First-principles data

## ScPtP (P-6m2)
PET-OMAD-S (machine-learned potential) results
K$_0$: 127 GPa

## NiAs-type SnCu, biaxially strained by +2.4% in the (10-10) plane
DFT-HSE06 results
calculated band-gap energy: 0.0 eV

## NaC (P-62m)
DD-PBE0 results
calculated minimum direct band gap: 6.243 eV

## Pb$_3$Ge$_5$ (Pmm2)
DFT-PBEsol results
volume per atom: 29 Å³ per atom